## ZrNF (zirconium nitride fluoride) (#43)
DFT-r2SCAN results
net magnetization: 0.0 μB per atom

## BaPt (Pm-3m)
DFT-r2SCAN results
net magnetization: 0.0 μB per atom

## YBi(PO4)2 (#119)
DFT-r2SCAN results
net magnetization: 0.0 μB per atom

## LuGeSbO6 (#149)
DFT-r2SCAN results
net magnetization: 0.0 μB per atom